| formula | space group | system | functional | remark | result |
|---|---|---|---|---|---|
| iron gallium silicide (Fe3GaSi2) | P6/mmm | +1.6% biaxial (0001) strain at constant perpendicular cell length | HSE06 | - | calculated bandgap 0.00 eV |
| BiSbSTeSe | Cm | - | rVV10 | - | lowest optical-branch frequency at the BZ center (negative for an imaginary mode) 20.13 cm^-1 |
| Cu3NCl2I | Pm | - | MACE-MPA-0 (machine-learned potential) | - | atomic volume 21.7 Å^3/atom |
| intermetallic Zr2MnCo6Sn3 | Immm | - | HSE06 | - | calculated bandgap 0.00 eV |
| PdSi2 | I4/mcm | - | HSEsol | - | calculated bandgap 0.00 eV |
| Re3S3Se2Te | P3m1 | - | rVV10 | - | density 8.433 g cm⁻³; average distance from each atom to its closest neighbor 2.506 angstrom; cell length a 3.350 angstrom; lattice parameter c 19.05 angstrom; average distance from the Re site to its 6 nearest neighbors 2.530 angstrom |
| CdHgZn6Te8 | P3m1 | - | PBEsol | - | CBM effective mass 0.06 mₑ |
| intermetallic Cr2Co | Fd-3m | ε_biax = -1.5% in the (111) plane | LDA | - | energy difference ΔE with respect to the unstrained lattice 6.680 meV atom⁻¹; average in-plane stress (tensile positive) -6.438 GPa |
| IrPt2Ag | Pmmm | on the lattice of IrPt2Cu | PBEsol+SOC | - | mean density of states in a window of roughly ±0.2 eV centred on EF 1.030 states/eV per atom |
| intermetallic W3Cu | Pm-3n | - | EAM (force field) | - | atomic volume 15.7 Å^3/atom |
| tantalum tungsten nitride (Ta3WN4) | P-6m2 | - | r²SCAN | - | atomic volume 10.6 Å^3/atom |
| GaAl2BP4 | P3m1 | +1.5% biaxial strain in the (0001) plane, other dimensions held | DD-r²SCANH | - | calculated bandgap 1.46 eV |
| sodium lithium beryllium sulfide (NaLi3Be2S4) | Cm | external pressure of 2 GPa | LMBJ | - | calculated bandgap 5.33 eV |
| sodium beryllium antimonide (NaBeSb) | P-6m2 | - | AM05 | - | Voigt–Reuss–Hill shear modulus 18.88 GPa; Young's modulus (Voigt–Reuss–Hill average) 48.06 GPa; elastic tensor component C11 121.4 GPa; elastic tensor component C12 32.63 GPa; elastic tensor component C13 2.62 GPa; elastic tensor component C33 45.97 GPa |
| intermetallic MnCu4In | F-43m | - | PBEsol | without LO-TO splitting | maximum zone-center phonon frequency (no LO-TO splitting) 346 cm^-1 |
| intermetallic MoAl | Cmcm | - | optB88-vdW | - | atomic volume 15.3 Å^3/atom |
| SnSiGe2 | P3m1 | +1.5% uniaxial strain parallel to [1-100] | r²SCAN | without LO-TO splitting | maximum zone-center phonon frequency (no LO-TO splitting) 387 cm^-1 |
| RbClF | I4/mmm | - | mBJ | - | CBM effective mass 4.28 mₑ |
| cesium lanthanum sulfide (CsLaS2) | R3m | - | PBEsol | - | lowest optical-branch frequency at the BZ center (negative for an imaginary mode) 52.79 cm^-1; average lattice thermal conductivity at 300 K 2.581 W/m-K; 300 K lattice thermal conductivity (LTC) transverse to the c axis 3.170 W/m-K; c-axis component of the lattice thermal conductivity tensor at 300 K 1.401 W/m-K; mean κ_lat of the monoisotopic crystal at T = 300 K 2.583 W/m-K |
| intermetallic YAuAgIn | F-43m | - | PBEsol | - | elastic tensor component C44 45.39 GPa; free-carrier plasma energy averaged over all directions 5.205 eV; bulk resistivity × MFP, directional mean 14.40 10⁻¹⁶ Ω m²; Hill-averaged Poisson ratio 0.371; longitudinal wave velocity of the polycrystalline aggregate 3.619 km/s; transverse acoustic velocity vT in polycrystalline form 1.636 km/s |
| Hg2SSe | P63mc | - | r²SCAN | - | calculated bandgap 0.00 eV |
| Ir4BiSb3P4 | P1 | - | PET-OMat-S (machine-learned potential) | - | formation enthalpy -0.51 eV/atom |
| La2CoIrGe2 | P-4m2 | - | PBEsol+SOC | - | magnetization M 0.10 μ_B/atom |
| titanium tin sulfide (Ti2Sn3S10) | P-3m1 | constrained to the Hf2Sn3S10 lattice | HSE06+D3(BJ) | without LO-TO splitting | maximum zone-center phonon frequency (no LO-TO splitting) 379 cm^-1 |